Simulation summary

formula & space group & case & functional & volume per atom [A^3/atom] \\
\hline
PbSiGe2 & R3m & +1.6% uniaxial strain along [0001] & DFT (PBE) & 27.5 \\
rhombohedral Au₃VSe₃S & R3m & - & DFT (PBE) & 27.3 \\